When the (111) face of IrRh$_3$ [Pm$\bar{3}$m, No. 221] (10.9 Å film) is calculated with r2SCAN+SOC, the surface energy per unit area is 2.32 J/m2.

When the (110) face of Ag$_3$Cu$_7$ [P4mm, No. 99] (3.9 Å film) is calculated with HSE06 (remark: doubtful: it includes the strain energy of another functional's geometry), the surface energy per unit area is 1.14 J/m2.

When the (10$\bar{1}$0) face of K$_2$Pb$_2$Ge$_2$O$_7$ [P$\bar{3}$, No. 147] (15.0 Å film) is calculated with MS0 (remark: doubtful: it includes the strain energy of another functional's geometry), the surface energy per unit area is 0.62 J/m2.

We ran r2SCAN on the (001) face of AlVO$_4$ [C2/m, No. 12] (18.1 Å film) and found that its surface energy per unit area is 0.60 J/m2.

We ran PBEsol on the (100) face of Ta$_3$WMo$_2$ [Cmmm, No. 65] (11.5 Å film) and found that its surface energy per unit area is 2.90 J/m2.

We ran PBEsol on the (100) face of Cu$_2$Ru$_3$O$_8$ [C2/m, No. 12] (4.7 Å film) and found that its surface energy per unit area is 0.35 J/m2.

We ran r2SCAN on the (001) face of Ca$_2$BiF [P2$_1$/c, No. 14] (10.3 Å film) and found that its surface energy per unit area is 0.38 J/m2.

We ran HSE12 on the (001) surface of Zn3In [Cmcm] (8.4 Å film) (remark: doubtful: it includes the strain energy of another functional's geometry) and found that its surface energy per unit area is 0.58 J/m2.

When the (100) face of ScZr$_2$Ni$_2$ [P4/mbm, No. 127] (14.5 Å film) is calculated with PBEsol, the surface energy per unit area is 1.86 J/m2.

We ran HSE06 on the (101) face of MgTaN$_2$ [I4$_1$/amd, No. 141] (3.8 Å film) (remark: doubtful: it includes the strain energy of another functional's geometry) and found that its surface energy per unit area is 2.44 J/m2.

We ran HSE12s on the (100) face of Sc$_2$CuGa$_2$ [P4/mbm, No. 127] (6.4 Å film) (remark: doubtful: it includes the strain energy of another functional's geometry) and found that its surface energy per unit area is 1.62 J/m2.

When the (10$\bar{1}$0) face of TiPd$_2$In [P6$_3$/mmc, No. 194] (3.8 Å film) is calculated with optPBE-vdW (remark: doubtful: it includes the strain energy of another functional's geometry), the surface energy per unit area is 1.58 J/m2.

When the (010) face of Lu$_2$Pt [Pnma, No. 62] (6.9 Å film) is calculated with r2SCAN, the surface energy per unit area is 1.36 J/m2.

We ran LDA on the (11$\bar{2}$0) face of ScSH [P$\bar{6}$m2, No. 187] (8.7 Å film) (remark: doubtful: it includes the strain energy of another functional's geometry) and found that its surface energy per unit area is 1.53 J/m2.

When the (110) face of Mg$_3$Y$_2$Sc [P4/mmm, No. 123] (7.8 Å film) is calculated with LDA (remark: doubtful: it includes the strain energy of another functional's geometry), the surface energy per unit area is 1.18 J/m2.

When the (001) face of K$_2$IrBr$_6$ [C2/m, No. 12] (17.8 Å film) is calculated with PBEsol, the surface energy per unit area is 0.08 J/m2.